Calculated properties

Bi8Te3 (R-3m); MACE-MPA-0 (machine-learned potential); formation enthalpy: -0.13 eV per atom
ordered Rb$_{0.25}$K$_{0.75}$I (Cmmm, No. 65); r2SCAN; formation enthalpy: -1.83 eV per atom
Ir3 Sc2 Sn2 (R3m, No. 160); PBEsol; formation enthalpy: -0.78 eV per atom
F6 Pb1 Sr1 (R$\bar{3}$, No. 148); PET-MAD-S 1.6+D3(BJ) (machine-learned potential); formation enthalpy: -2.97 eV per atom
La2Ti2O7 (P21); SCAN+rVV10 (remark: doubtful: it includes the strain energy of another functional's geometry); formation enthalpy: -3.79 eV per atom
B1 Mn3 (I$\bar{4}$2m, No. 121); PBEsol; formation enthalpy: -0.36 eV per atom
La1 Nb1 O6 Pb1 Zn1 (R3, No. 146); PBEsol; formation enthalpy: -2.40 eV per atom
Ag1 Cu1 Ge1 Hg1 Se4 (Ama2, No. 40); mBEEF (remark: doubtful: it includes the strain energy of another functional's geometry); formation enthalpy: -0.15 eV per atom